Calculated properties

crystal & system & method & remark & result \\
\hline
amorphous HfO2 with 6.7 OH per nm², carrying the product of Ru(tmm)(CO)3 → Ru(tmm)(CO)2* + CO & reaction Ru(tmm)(CO)2* + H2 → Ru(tmm)(CO)2(H2) (which leaves the surface), 1.19 nm² cell & r²SCAN+rVV10 & one patch of a glass that a learned potential made; the reference surface relaxed to a lower form & d_TS(Ru–H) of the bond formed in the reaction 2.63 Å; d_TS(Ru–O) of the bond cleaved in the reaction 3.02 Å; lower limit of the transition-state imaginary frequency 197 cm-1; zero-point energy correction to the transition-state energy relative to the separated reactants 0.07 eV \\
bare W(110) & reaction Hf(NMe2)4 → C8H23HfN4* + H* (by C-H scission; Hf(NMe2)4 = tetrakis(dimethylamido)hafnium) at a full inhibitor layer of butyltrihydroxysilane (bound by Si(nBu)(OH)3 → SiC4H11O3* + ½ H2; 5.4 per nm²), 1.48 nm² cell & r²SCAN+rVV10 & not checked against measurements; from a constrained structure, not a true saddle; includes a rearrangement of the surface; other bonds change too; the inhibitors move aside, over an unknown barrier & saddle-point energy relative to the isolated reactants 7.73 eV; activation energy E_a referenced to the adsorbed state 8.31 eV; transition-state destabilization by the inhibitor (positive if raised), inhibited minus uninhibited surface at their respective best sites 11.35 eV \\
bare Cu(110) & reaction MoCl5 → MoCl5* (between the inhibitors) at a full inhibitor layer of aniline (bound by aniline → C6H6N* + ½ H2; 3.7 per nm²), 1.08 nm² cell & rev-vdW-DF2//r²SCAN+rVV10 & not checked against measurements; the top may be a constrained point on the way into the layer & saddle-point energy relative to the isolated reactants -0.73 eV \\
bare Pt(111) & reaction Ru(cymene)(chd) → C16H21Ru* + H* (by C-H scission; Ru(cymene)(chd) = (1,3-cyclohexadiene)(p-cymene)ruthenium), 1.07 nm² cell, gas at 10 Pa & transition-state theory on optB88-vdW//r²SCAN+rVV10 & r2SCAN+rVV10 missed its lab check on sticking probabilities; a higher saddle may lie on the way; assumes that the H is carried off; crowded by its periodic images; its electronic state is in doubt; the adsorbed molecule has a nearly broken bond & log10 of the net rate per site in s⁻¹ at 150 °C, for this reaction in the absence of competing ones 0.7; log10 of the net rate per site in s⁻¹ at 250 °C, for this reaction in the absence of competing ones 3.0; log10 of the net rate per site in s⁻¹ at 350 °C, for this reaction in the absence of competing ones 4.0; log10 of the net rate per site in s⁻¹ at 450 °C, for this reaction in the absence of competing ones 4.0 \\
amorphous WO3 with an OH density of 4.1 nm⁻², as a model of native W oxide & reaction C5H13O2Si* + H* → C3H8 + C2H6O2Si* at a full inhibitor layer of trimethoxy(propyl)silane (bound by Si(nPr)(OMe)3 + H* → SiC5H13O2* + CH4O; 2.0 per nm²), 1.46 nm² cell & optB88-vdW//r²SCAN+rVV10 & r2SCAN+rVV10 missed its lab check on layers' densities and losses; a higher saddle may lie on the way; a lower path may exist; one patch of a glass that a learned potential made & activation barrier 2.10 eV \\
bare β-Mo2N(001) & reaction MoCl5 → MoCl4* + Cl*, 1.44 nm² cell, gas at 10 Pa & transition-state theory on r²SCAN+rVV10 & this method missed its lab check on sticking probabilities; r2SCAN+rVV10's magnetism here may be an artefact; the slab has a lower form & Arrhenius activation energy E_a with the adsorbed state as initial state, T = 250 °C 0.30 eV; log10(A / s⁻¹) for the reaction from the adsorbed state at 250 °C 12.9; lg(k/s⁻¹) for the reaction starting from the adsorbed state, 250 °C 10.0; log10 of the reaction probability per surface collision at 250 °C 0.0 \\
clean (0001) surface of cobalt & reaction [C6H5N]H* + CoCp(CO)2 → [C6H5N]Co(CO)2* + CpH (CoCp(CO)2 = dicarbonyl(cyclopentadienyl)cobalt) at a full inhibitor layer of aniline (bound by aniline → C6H6N* + ½ H2; 2.0 per nm²), less one molecule per cell,, 1.47 nm² cell & rev-vdW-DF2//r²SCAN+rVV10 & not checked against measurements; other bonds change too & saddle-point energy relative to the isolated reactants -1.44 eV; activation energy E_a referenced to the adsorbed state 1.28 eV; reaction energy before product desorption, relative to the separated reactants -2.32 eV \\
bare Mo(110) & reaction Si(OH)(OtBu)3 → Si(OH)(OtBu)2* + OtBu* (Si(OH)(OtBu)3 = tris(tert-butoxy)(hydroxy)silane) at a full inhibitor layer of aniline (bound by aniline → C6H6N* + ½ H2; 2.6 per nm²), less one molecule per cell,, 1.54 nm² cell, gas at 10 Pa & transition-state theory on r²SCAN+rVV10 & not checked against measurements; the product can fall back, so it assumes a further step that takes 1 s; with estimated vibrations & log10 of the net rate per site in s⁻¹ at 150 °C, for this reaction in the absence of competing ones -17.1; log10 of the net rate per site in s⁻¹ at 250 °C, for this reaction in the absence of competing ones -15.4; log10 of the net rate per site in s⁻¹ at 350 °C, for this reaction in the absence of competing ones -15.5 \\
amorphous SiO2 surface bearing 4.1 OH groups per nm² & (cyclopentadienyl)tris(dimethylamido)hafnium adsorbed on a full inhibitor layer of CF3COOH (bound by CF3COOH + OH* → C2O2F3* + H2O; 3.4 per nm²), less one molecule per cell,, 1.45 nm² cell, gas at 10 Pa & transition-state theory on optB88-vdW//r²SCAN+rVV10 & not checked against measurements; one patch of a glass that a learned potential made; the slab has a lower form; with estimated vibrations & log10 θ_eq of the intact molecule at 250 °C, neglecting reactions -5.5 \\
clean (0001) surface of ruthenium & RuO4 adsorbed on a full inhibitor layer of octylphosphonic acid (bound by OctPO3H2 → PC8H18O3* + ½ H2; 5.7 per nm²), 1.57 nm² cell & transition-state theory on optB88-vdW//r²SCAN+rVV10 & not checked against measurements; with estimated vibrations & Arrhenius activation energy E_a,des for desorption of the intact molecule, T = 250 °C 0.84 eV; log10 of the molecular desorption rate constant in s⁻¹ at 150 °C 5.3; log10 of the molecular desorption rate constant in s⁻¹ at 250 °C 7.3; log10 of the molecular desorption rate constant in s⁻¹ at 350 °C 8.6 \\
Si(100)-(2×1), with one H on each dimer atom, carrying the product of Ru(dmbd)(CO)3 → Ru(dmbd)(CO)2* + CO & reaction Ru(dmbd)(CO)2* + H2 → RuH(CO)2(dmbd·H)* (and then RuC8H12O2 leaves to the gas), 1.18 nm² cell, gas at 10 Pa & transition-state theory on HSE06-D3(BJ)//r²SCAN+rVV10 & not checked against measurements; an approximate top, which may be no true saddle; an upper limit & log10 of the net rate per site in s⁻¹ at 150 °C, for this reaction in the absence of competing ones -11.9; log10 of the net rate per site in s⁻¹ at 250 °C, for this reaction in the absence of competing ones -8.7; log10 of the net rate per site in s⁻¹ at 350 °C, for this reaction in the absence of competing ones -6.4; log10 of the net rate per site in s⁻¹ at 450 °C, for this reaction in the absence of competing ones -4.8 \\
hydroxylated rutile SnO2(110), with 4.7 terminal OH and 4.7 bridging OH per nm² & MoO2Cl2 adsorbed, 1.29 nm² cell, gas at 10 Pa & transition-state theory on optB88-vdW//r²SCAN+rVV10 & not checked against measurements; sensitive to the slab's thickness & log10 θ_eq of the intact molecule at 250 °C, neglecting reactions -6.0 \\
a-Si3N4 slab terminated by NH2 (4.3 nm⁻²) and NH (4.3 nm⁻²) & reaction C2H2N3* + H2O → triazole + OH* at a full inhibitor layer of 1,2,4-triazole (bound by triazole + NH2* → C2H2N3* + NH3; 3.4 per nm²), 1.16 nm² cell, gas at 10 Pa & transition-state theory on optB88-vdW//r²SCAN+rVV10 & r2SCAN+rVV10 missed its lab check on layers' densities and losses; a higher saddle may lie on the way; a lower path may exist; its edge-sharing tetrahedra may be unusually reactive; one patch of a glass that a learned potential made; the loss may only thin the layer; the slab has a lower form & log10 of the net rate per site in s⁻¹ at 150 °C, for this reaction in the absence of competing ones -18.4; log10 of the net rate per site in s⁻¹ at 250 °C, for this reaction in the absence of competing ones -14.9; log10 of the net rate per site in s⁻¹ at 350 °C, for this reaction in the absence of competing ones -12.5; log10 of the net rate per site in s⁻¹ at 450 °C, for this reaction in the absence of competing ones -10.8 \\
disordered RuO2 adlayer on Ru(0001) with surface OH coverage of 3.8 per nm² (model of native RuOx on Ru) & reaction [C5H7O2]* + MoCl5 → Cl* + [C5H7O2]MoCl4* at a full inhibitor layer of acetylacetone (enol) (bound by Hacac + OH* → C5H7O2* + H2O; 2.5 per nm²), 1.57 nm² cell & optB88-vdW//r²SCAN+rVV10 & not checked against measurements; its electronic state is in doubt; one patch of a glass that a learned potential made & reaction energy before product desorption, relative to the separated reactants 0.23 eV \\
clean CoSi2(111) surface with Si-Co-Si trilayer termination & tetrakis(dimethylamido)hafnium adsorbed on a full inhibitor layer of (dimethylamino)trimethylsilane (bound by SiMe3(NMe2) → SiC5H14N* + H*; 2.7 per nm²), 1.10 nm² cell & rev-vdW-DF2//r²SCAN+rVV10 & not checked against measurements & adsorption energy of the intact molecule, negative when bound -0.64 eV \\
Si0.5Ge0.5(100)-(2×1):H (1 H per dimer atom) & tricarbonyl(2,3-dimethylbutadiene)ruthenium adsorbed, 1.22 nm² cell, gas at 10 Pa & transition-state theory on r²SCAN+rVV10 & not checked against measurements; one random arrangement of the alloy & log10 θ_eq of the intact molecule at 250 °C, neglecting reactions -9.2 \\
wurtzite CoO(0001) with 5.7 bridging OH per nm² (a model of native cobalt oxide) & reaction MoO2Cl2 → MoO2Cl* + Cl* at a full inhibitor layer of aniline (bound by aniline + OH* → C6H6N* + H2O; 3.6 per nm²), 1.40 nm² cell & optB88-vdW//r²SCAN+rVV10 & not checked against measurements; this method nearly closes the oxide's gap & reaction energy before product desorption, relative to the separated reactants -1.89 eV \\
amorphous MoO3 with 4.1 OH per nm² (a model of molybdenum's native oxide) & full inhibitor layer of bis(dimethylamino)dimethylsilane (bound by SiMe2(NMe2)2 + H* → SiC4H12N* + C2H7N), 1.46 nm² cell, 2.0 molecules per nm² & r²SCAN+rVV10 & one patch of a glass that a learned potential made; the layer with a gap isn't in its best packing; this layer may not form & diameter of the largest hole left once the weakest-bound molecule is removed 5.5 Å \\
bare W-terminated (0001) surface of WC & reaction Ru(tmm)(CO)3 → Ru(tmm)(CO)2* + CO* (Ru(tmm)(CO)3 = tricarbonyl(trimethylenemethane)ruthenium), 0.88 nm² cell & rev-vdW-DF2//r²SCAN+rVV10 & r2SCAN+rVV10 missed its lab check on barriers; a lower path may exist; the adsorbed molecule has a nearly broken bond & activation energy E_a referenced to the adsorbed state 0.39 eV \\
hydroxylated wurtzite ZnO(0001), with 5.6 bridging OH per nm² & MoCl5 adsorbed on a full inhibitor layer of (dimethylamino)trimethylsilane (bound by SiMe3(NMe2) + H* → SiC3H9* + C2H7N; 2.8 per nm²), 1.44 nm² cell & transition-state theory on optB88-vdW//r²SCAN+rVV10 & not checked against measurements; the polar slab has an unscreened field; with estimated vibrations & log10 of the molecular desorption rate constant in s⁻¹ at 250 °C 12.0; log10 of the molecular desorption rate constant in s⁻¹ at 400 °C 13.1 \\
θ-TaN(0001), with a full layer of NH in the places of the next N & Mo(CO)6 adsorbed, 0.89 nm² cell & rev-vdW-DF2//r²SCAN+rVV10 & not checked against measurements; its electronic state is in doubt & adsorption energy of the intact molecule, negative when bound -0.35 eV \\
clean TiN(100) & SiH3(NSi2H6) adsorbed on a full inhibitor layer of butanethiol (bound by BuSH → C4H9S* + ½ H2; 5.6 per nm²), 1.78 nm² cell & optB88-vdW//r²SCAN+rVV10 & not checked against measurements; the reference layer relaxed to a lower form & adsorption energy of the intact molecule, negative when bound -0.46 eV \\
bare (001) face of TiSi2 in the C54 structure versus a-SiO2 with an areal OH density of 4.1 nm⁻² & initial uptake of (1-ethyl-1,4-cyclohexadiene)(ethylbenzene)ruthenium with no inhibitor, precursor at 10 Pa & transition-state theory on rev-vdW-DF2//r²SCAN+rVV10 (no better than guessing on published processes) & this method missed its lab check on sticking probabilities; first steps on ideal surfaces, not a film's selectivity; one patch of a glass that a learned potential made; the limits are for a further step that takes 1 s or no time; the reference surface relaxed to a lower form; the slab has a lower form; this approach missed its lab check on selectivity; uptake on SiO2 is rough; uptake on TiSi2(001) may be too high & lower bound on log₁₀(r_TiSi2(001)/r_SiO2) at 150 °C 0.5; log10(r_TiSi2(001)/r_SiO2) upper bound (150 °C) 6.6; log10(r_TiSi2(001)/r_SiO2) upper bound (350 °C) 9.3 \\
amorphous Al2O3 surface bearing 7.2 OH groups per nm² & reaction O-H* + WOCl4 → O-WOCl3* + HCl at a full inhibitor layer of (dimethylamino)trimethylsilane (bound by SiMe3(NMe2) + H* → SiC3H9* + C2H7N; 2.7 per nm²), 1.11 nm² cell & HSE06-D3(BJ)//r²SCAN+rVV10 & not checked against measurements; one patch of a glass that a learned potential made; the slab has a lower form & saddle-point energy relative to the isolated reactants 0.51 eV; activation energy E_a referenced to the adsorbed state 1.40 eV; transition-state destabilization by the inhibitor (positive if raised), inhibited minus uninhibited surface at their respective best sites 2.01 eV; reaction energy before product desorption, relative to the separated reactants 0.22 eV; reaction energy to the fully separated products, referenced to the separated reactants 0.15 eV \\